{"compound": "N on O's site near the interface of SiO2 on the polar faces of GaN", "system": "1.3 Å into the amorphous SiO2 from interface 1, the Ga face, (0001), of GaN against SiO2, at a site bonded to 1 Ga + 1 Si", "method": "DFT-HSE06", "remark": "one site in one model", "total spin magnetic moment (q = +3) [Bohr magnetons]": 0.00, "nearest-neighbour distance of the N atom (N–N), q = +3 [Å]": 1.088, "IAO partial charge on N (charge state +3) [e]": 0.23}
{"compound": "interstitial H near the interface of GeO2 on Ge(001)", "system": "2.5 Å into the Ge from interface 2, bonded to 1 O at charge +1, bonded to 1 Ge at charge -1", "method": "DFT-HSE06", "remark": "one site in one model; its depth differs with its charge", "total spin magnetic moment (q = +1) [Bohr magnetons]": 0.00, "d_min of the H atom (bond to O, q = +1) [Å]": 0.994, "IAO partial charge on H (charge state +1) [e]": 0.40}
{"compound": "O vacancy with 2 H atoms added near the interface between orthorhombic HfO2(100) and amorphous SiO2", "system": "in o-HfO2, 0.7 Å away from interface 1", "method": "DFT-HSE06", "remark": "one site in one model; the passivant doesn't stay bonded at the defect; its depth differs with its charge", "total spin magnetic moment (q = +4) [Bohr magnetons]": 0.00}
{"compound": "O vacancy with added H and F near the interface of nitrided SiO2 on the polar faces of 4H-SiC", "system": "0.9 Å into nitrided a-SiO2 from interface 1 (Si-face 4H-SiC(0001)/SiO2)", "method": "DFT-HSE06", "remark": "one site in one model", "total spin magnetic moment (q = 0) [Bohr magnetons]": 0.00}
{"compound": "V_Si near the SiO2/Si0.75Ge0.25(110) interface (Si0.75Ge0.25 pseudomorphic to Si)", "system": "at a depth of 4.7 Å in the Si0.75Ge0.25 from interface 1, with 1 Ge + 3 Si as nearest neighbors", "method": "DFT-HSE06", "remark": "one site in one model", "total spin magnetic moment (q = -1) [Bohr magnetons]": 1, "d_min(Si–Si) across the vacancy, q = -1 [Å]": 2.76, "maximum on-site spin moment from Hirshfeld partitioning, on Si, charge state -1 [Bohr magnetons]": 0.23}
{"compound": "one N atom on free-standing graphene with a six-carbon vacancy (one hexagon) functionalized with 6 H atoms, one per rim carbon", "system": "at the top of the permeation barrier", "method": "rev-vdW-DF2 on r2SCAN+rVV10 geometries", "remark": "bonds of the sheet break open", "net spin magnetisation [Bohr magnetons]": 0.84}
{"compound": "F adatom on freestanding 1L-WSe2 (2H, biaxial strain ε = +2%)", "method": "DFT-HSE06", "remark": "such sites, shapes and spins missed their lab check", "total magnetic moment (spin only) in charge state +1 [Bohr magnetons]": 0.0, "shortest F–Se interatomic distance at charge +1 [Å]": 1.75, "F atom height h relative to the outer atomic plane of the sheet at charge +1 [Å]": 1.47, "Bader partial charge on the F atom, cell charge +1 [e]": -0.61, "total magnetic moment (spin only) in charge state 0 [Bohr magnetons]": 1, "shortest F–Se interatomic distance at charge 0 [Å]": 1.99}
{"compound": "Hf on the Si site near the interface of HfO2 on Si(001)", "system": "1.3 Å into the Si from interface 2, the lower (001) face of Si against HfO2, at a site bonded to 4 Si", "method": "DFT-HSE06", "remark": "one site in one model", "total spin magnetic moment (q = 0) [Bohr magnetons]": 0.00, "d_min of the Hf atom (bond to O, q = 0) [Å]": 2.092, "IAO partial charge on Hf (charge state 0) [e]": 0.76}
{"compound": "V_As near the interface of Al2O3 with cation-terminated In0.5Ga0.5As(001)", "system": "d = 2.0 Å from interface 1 on the In0.5Ga0.5As side, upper In0.5Ga0.5As (001) face with cation termination contacting Al2O3, 2×Ga + 2×In coordination", "method": "DFT-HSE06", "remark": "one site in one model", "total spin magnetic moment (q = -3) [Bohr magnetons]": 0.00, "min. Ga-In distance across vacancy (charge state -3) [Å]": 2.70}
{"compound": "interstitial Cl near the interface of HfO2/SiO2 on Si(001) (model 2)", "system": "1.7 Å into the amorphous SiO2 from interface 4, the lower (001) face of Si against SiO2, bonded to 1 Si at charge +1, bonded to 1 Hf + 1 Si at charge -1", "method": "DFT-HSE06", "remark": "one site in one model; its rebonding leaves an atom further out short of a bond", "total spin magnetic moment (q = +1) [Bohr magnetons]": 0.00, "d_min of the Cl atom (bond to Si, q = +1) [Å]": 2.038, "IAO partial charge on Cl (charge state +1) [e]": -0.26}
{"compound": "interstitial Ca impurity in a-Si:H with hydrogen concentration of 10 at.%", "system": "q = +2, cell-to-cell mean", "method": "DFT-r2SCAN", "remark": "a learned potential made the glass; a saddle is unconfirmed", "net spin moment at the migration saddle point [Bohr magnetons]": 0.0, "closest-atom distance from Ca in the transition-state configuration for migration [Å]": 2.46, "distortion energy of the amorphous matrix at the saddle point for migration [eV]": 1.03}
{"compound": "Si substituting for Hf near the a-HfO2/a-InGaZn4O7 interface", "system": "z = 2.5 Å into a-HfO2 (z = 0 at interface 1), bonding neighbors: 7 O", "method": "DFT-HSE06", "remark": "one site in one model", "total spin magnetic moment (q = 0) [Bohr magnetons]": 0.00, "d_min of the Si atom (bond to O, q = 0) [Å]": 1.605, "IAO partial charge on Si (charge state 0) [e]": 1.69}
{"compound": "silicon dangling bond back-bonded to three N atoms with an O atom added, near the interface of Si3N4 on the polar faces of Al0.25Ga0.75N", "system": "1.0 Å deep in a-Si3N4 on N-face Al0.25Ga0.75N (000-1), interface 2", "method": "DFT-HSE06", "remark": "one site in one model; the passivant also bonds to other atoms", "total spin magnetic moment (q = 0) [Bohr magnetons]": 1, "d_min of the O atom (bond to Si, q = 0) [Å]": 1.613, "IAO partial charge on O (charge state 0) [e]": -0.96, "maximum on-site spin moment from Hirshfeld partitioning, on N, charge state 0 [Bohr magnetons]": 0.69}
{"compound": "V_O with NH added, near the amorphous HfO2/amorphous In2O3 interface", "system": "at a depth of 0.6 Å in amorphous In2O3 from interface 1", "method": "DFT-HSE06", "remark": "one site in one model; the passivant doesn't stay bonded at the defect; the defect moves or rebonds away from this site", "total spin magnetic moment (q = +5) [Bohr magnetons]": 1, "maximum on-site spin moment from Hirshfeld partitioning, on N, charge state +5 [Bohr magnetons]": 0.54}
{"compound": "H interstitial near the Al2O3/4H-SiC(0001) interface", "system": "Al2O3/4H-SiC(000-1) C-face interface 2, 0.4 Å into the amorphous Al2O3, neighbours 1 C at q = +1 and 1 C at q = -1", "method": "DFT-HSE06", "remark": "one site in one model", "total spin magnetic moment (q = -1) [Bohr magnetons]": 0.00, "d_min of the H atom (bond to C, q = -1) [Å]": 1.094, "IAO partial charge on H (charge state -1) [e]": 0.18}
{"compound": "missing O atom with added F near the SiO2/Si(001) interface (model 3)", "system": "at a depth of 0.3 Å in the Si from interface 1", "method": "DFT-HSE06", "remark": "one site in one model", "total spin magnetic moment (q = -1) [Bohr magnetons]": 0.00, "d_min of the F atom (bond to Si, q = -1) [Å]": 1.617, "IAO partial charge on F (charge state -1) [e]": -0.55}